DFT results

compound & theory & result \\
\hline
oxygen on the (111) face of palladium after a 10-langmuir dose of O$_2$ at 450 K & r2SCAN (VASP) & adsorption energy of the last O atoms -1.59 eV; mean O adsorption energy -1.60 eV \\
Ge jump along Si⁰–Si³⁺–O in SiO$_2$/Si(110) interface model G at a strain of -3.0% (entry 7, d(Si–Si) = 2.42 Å, ∠Si–O–Si = 128°) & HSE06 & migration barrier 1.60 eV \\